Computed values

β-trisilicon tetranitride, complex formed by O on the N site and O on the N site, charge 0, on the N site with 3 Si at 1.73 to 1.74 Å / r2SCAN meta-GGA (remark: such values missed their lab check) / initial-state N 1s core-level shift ΔE<sub>B</sub> with respect to the perfect crystal for the atom at 4.6 Å from the defect centre -0.27 eV